Simulation summary

* Te-doped polar orthorhombic ZrO2 (Pca2₁) with Te on 12.5% of cation sites, fully relaxed, one Zr28Te4O64 special quasirandom structure (SQS), single-domain, x_1 along the long axis and x_3 along P, with P referenced to fluorite: r²SCAN+rVV10 clamped-ion piezoelectric constant e33 0.64 C/m², internal-strain part of the piezoelectric constant e33 -1.50 C/m², clamped-ion elastic constant C33 400 GPa
* wurtzite AlN with Dy on 4.17% of the cation sites, stress-free, one quasi-random Al46Dy2N48 cell, single domain: r²SCAN+rVV10 clamped-ion piezoelectric constant e33 -0.45 C/m², internal-strain part of the piezoelectric constant e33 2.02 C/m², clamped-ion elastic constant C33 456 GPa
* polar orthorhombic Hf0.5Zr0.5O2 (space group 29) with cation-site Sr at 3.12% and compensating O vacancies on 1.56% of the O sublattice, film orientation (001), biaxial strain +2%, alloy model: one Zr16Hf15SrO63 SQS, domain state: single, tensor axes: 1 = long axis, 3 = P direction from the fluorite reference: r²SCAN+rVV10 clamped-ion piezoelectric constant e33 0.55 C/m², internal-strain part of the piezoelectric constant e33 -2.65 C/m², clamped-ion elastic constant C33 408 GPa
* wurtzite Al0.75Sc0.25N with Ca on 8.33% of the cation sites and Zr on 8.33% of the cation sites, stress-free, one quasi-random Al28Sc12Zr4Ca4N48 cell, single domain: r²SCAN+rVV10 clamped-ion piezoelectric constant e33 -0.50 C/m², internal-strain part of the piezoelectric constant e33 3.13 C/m², clamped-ion elastic constant C33 344 GPa
* wurtzite-structure AlN containing 25 at.% magnesium and 25 at.% titanium relative to total cations, cell and ions relaxed to zero stress, one Al24Mg12Ti12N48 SQS cell, single ferroelectric domain: r²SCAN+rVV10 clamped-ion piezoelectric constant e33 -0.60 C/m², internal-strain part of the piezoelectric constant e33 2.69 C/m², clamped-ion elastic constant C33 365 GPa
* polar orthorhombic ZrO2 (space group 29) with cation-site In at 6.25% and compensating O vacancies on 1.56% of the O sublattice, film orientation (111), biaxial strain -2%, alloy model: one Zr30In2O63 SQS, domain state: single, tensor axes: 1 = long axis, 3 = P direction from the fluorite reference: r²SCAN+rVV10 clamped-ion piezoelectric constant e33 0.62 C/m², internal-strain part of the piezoelectric constant e33 -2.51 C/m², clamped-ion elastic constant C33 443 GPa
* wurtzite-structure AlN containing 25 at.% magnesium and 25 at.% zirconium relative to total cations, cell and ions relaxed to zero stress, one Al24Mg12Zr12N48 SQS cell, single ferroelectric domain: r²SCAN+rVV10 clamped-ion piezoelectric constant e33 -0.43 C/m², internal-strain part of the piezoelectric constant e33 3.63 C/m², clamped-ion elastic constant C33 350 GPa
* wurtzite-structure AlN containing 8.33 at.% strontium and 8.33 at.% titanium relative to total cations, cell and ions relaxed to zero stress, one Al40Sr4Ti4N48 SQS cell, single ferroelectric domain: r²SCAN+rVV10 clamped-ion piezoelectric constant e33 -0.52 C/m², internal-strain part of the piezoelectric constant e33 2.00 C/m², clamped-ion elastic constant C33 419 GPa
* wurtzite Ga0.75Sc0.25N with Gd on 8.33% of the cation sites, stress-free, one quasi-random Ga32Sc12Gd4N48 cell, single domain: r²SCAN+rVV10 clamped-ion piezoelectric constant e33 -0.85 C/m², internal-strain part of the piezoelectric constant e33 2.72 C/m², clamped-ion elastic constant C33 354 GPa
* wurtzite-structure ZnO containing 25 at.% lithium and 25 at.% gallium relative to total cations, cell and ions relaxed to zero stress, one Zn24Li12Ga12O48 SQS cell, single ferroelectric domain: r²SCAN+rVV10 clamped-ion piezoelectric constant e33 -0.51 C/m², internal-strain part of the piezoelectric constant e33 1.82 C/m², clamped-ion elastic constant C33 312 GPa
* polar orthorhombic (Pca21) HfO2 with La on 6.25% of the cation sites, Ce on 3.12% of the cation sites and compensating vacancies on 1.56% of the O sites, stress-free, one quasi-random Hf29La2CeO63 cell, single domain, axis 1 the long one and 3 along the polarization as counted from fluorite: r²SCAN+rVV10 clamped-ion piezoelectric constant e33 0.56 C/m², internal-strain part of the piezoelectric constant e33 -2.06 C/m², clamped-ion elastic constant C33 433 GPa
* Al0.83Sc0.17N (wurtzite), La content 2.08% of cation sites, cell and ions relaxed to zero stress, one Al39Sc8LaN48 SQS cell, single ferroelectric domain: r²SCAN+rVV10 clamped-ion piezoelectric constant e33 -0.52 C/m², internal-strain part of the piezoelectric constant e33 2.47 C/m², clamped-ion elastic constant C33 405 GPa
* polar orthorhombic (Pca21) HfO2 with Ti on 6.25% of the cation sites, stress-free, one quasi-random Hf30Ti2O64 cell, single domain, axis 1 the long one and 3 along the polarization as counted from fluorite: r²SCAN+rVV10 clamped-ion piezoelectric constant e33 0.64 C/m², internal-strain part of the piezoelectric constant e33 -2.19 C/m², clamped-ion elastic constant C33 455 GPa
* polar orthorhombic Hf0.5Zr0.5O2 (space group 29) with cation-site Lu at 18.8% and compensating O vacancies on 4.69% of the O sublattice, fully relaxed, one Hf13Zr13Lu6O61 special quasirandom structure (SQS), single-domain, x_1 along the long axis and x_3 along P, with P referenced to fluorite: r²SCAN+rVV10 (remark: the polar phase is strongly distorted) clamped-ion piezoelectric constant e33 0.41 C/m², internal-strain part of the piezoelectric constant e33 -0.86 C/m², clamped-ion elastic constant C33 426 GPa
* AlN (wurtzite), B content 16.7% of cation sites, (0001)-oriented film at 0% biaxial strain, single Al40B8N48 special quasirandom structure, monodomain: r²SCAN+rVV10 clamped-ion piezoelectric constant e33 -0.47 C/m², internal-strain part of the piezoelectric constant e33 1.66 C/m², clamped-ion elastic constant C33 517 GPa
* wurtzite-structure AlN containing 4.17 at.% indium and 4.17 at.% lanthanum relative to total cations, cell and ions relaxed to zero stress, one Al44In2La2N48 SQS cell, single ferroelectric domain: r²SCAN+rVV10 clamped-ion piezoelectric constant e33 -0.51 C/m², internal-strain part of the piezoelectric constant e33 1.98 C/m², clamped-ion elastic constant C33 446 GPa
* polar o-phase of Hf0.75Zr0.25O2 (Pca2₁), fully relaxed, one Hf24Zr8O64 special quasirandom structure (SQS), single-domain, x_1 along the long axis and x_3 along P, with P referenced to fluorite: r²SCAN+rVV10 clamped-ion piezoelectric constant e33 0.63 C/m², internal-strain part of the piezoelectric constant e33 -2.09 C/m², clamped-ion elastic constant C33 447 GPa
* ZnO (wurtzite), Mg content 8.33% of cation sites, cell and ions relaxed to zero stress, one Zn44Mg4O48 SQS cell, single ferroelectric domain: r²SCAN+rVV10 clamped-ion piezoelectric constant e33 -0.64 C/m², internal-strain part of the piezoelectric constant e33 1.99 C/m², clamped-ion elastic constant C33 309 GPa
* wurtzite-structure GaN containing 16.7 at.% calcium and 16.7 at.% hafnium relative to total cations, cell and ions relaxed to zero stress, one Ga32Ca8Hf8N48 SQS cell, single ferroelectric domain: r²SCAN+rVV10 clamped-ion piezoelectric constant e33 -0.79 C/m², internal-strain part of the piezoelectric constant e33 2.21 C/m², clamped-ion elastic constant C33 357 GPa
* AlN (wurtzite), Ga content 8.33% of cation sites, cell and ions relaxed to zero stress, one Al44Ga4N48 SQS cell, single ferroelectric domain: r²SCAN+rVV10 clamped-ion piezoelectric constant e33 -0.48 C/m², internal-strain part of the piezoelectric constant e33 1.89 C/m², clamped-ion elastic constant C33 475 GPa
* Pca2_1 ZrO2:Ge with 3.12% Ge on the cation sublattice and 3.12% uncompensated O vacancies on the O sublattice, fully relaxed, one Zr31GeO62 special quasirandom structure (SQS), single-domain, x_1 along the long axis and x_3 along P, with P referenced to fluorite: r²SCAN+rVV10 clamped-ion piezoelectric constant e33 0.65 C/m², internal-strain part of the piezoelectric constant e33 -2.31 C/m², clamped-ion elastic constant C33 406 GPa
* Ti-doped polar orthorhombic HfO2 (Pca2₁) with Ti on 6.25% of cation sites, film orientation (111), biaxial strain -3%, alloy model: one Hf30Ti2O64 SQS, domain state: single, tensor axes: 1 = long axis, 3 = P direction from the fluorite reference: r²SCAN+rVV10 clamped-ion piezoelectric constant e33 0.64 C/m², internal-strain part of the piezoelectric constant e33 -2.69 C/m², clamped-ion elastic constant C33 488 GPa
* wurtzite-structure AlN containing 8.33 at.% lithium and 16.7 at.% hafnium relative to total cations, cell and ions relaxed to zero stress, one Al36Hf8Li4N48 SQS cell, single ferroelectric domain: r²SCAN+rVV10 clamped-ion piezoelectric constant e33 -0.46 C/m², internal-strain part of the piezoelectric constant e33 2.84 C/m², clamped-ion elastic constant C33 417 GPa
* AlN (wurtzite), Ga content 33.3% of cation sites, cell and ions relaxed to zero stress, one Al32Ga16N48 SQS cell, single ferroelectric domain: r²SCAN+rVV10 clamped-ion piezoelectric constant e33 -0.60 C/m², internal-strain part of the piezoelectric constant e33 1.79 C/m², clamped-ion elastic constant C33 477 GPa